DFT results

HISS gives triclinic Ti6CN2O3 [P-1] an electronic DOS in a window of about ±0.4 eV centered on the Fermi energy of 0.306 states/eV per atom.

HISS predicts that Nb on the Ta site (NbTa) in tetragonal TaMoN [P4/nmm] (substituted fraction x = 1/8) has an electronic DOS in a window of about ±0.4 eV centered on the Fermi energy of 0.202 states/eV per atom.

MS0 predicts that a neutral vacant Sn site (VSn) in trigonal Sc3RhIn3Sn2 [P31m] (supercell of 27 atoms) has an electronic DOS in a window of about ±0.4 eV centered on the Fermi energy of 0.452 states/eV per atom.

r²SCAN-L gives a neutral C interstitial in Y2Sc2Ge2N [I4/mmm] (35-atom cell) an electronic DOS in a window of about ±0.4 eV centered on the Fermi energy of 0.501 states/eV per atom.